Calculations on Gd5Mo2O12 (C2/m, #12) with r²SCAN (remark: the magnetic order is undecided) yield a magnetization M of 0.32 μ_B/atom.